Simulation summary

Within PW91, monoclinic YGaAlN3 (space group P21) (remark: doubtful: it includes the strain energy of another functional's geometry) is found to have an energy relative to the Cm order with 57% unlike pairs of -2.906 meV/atom.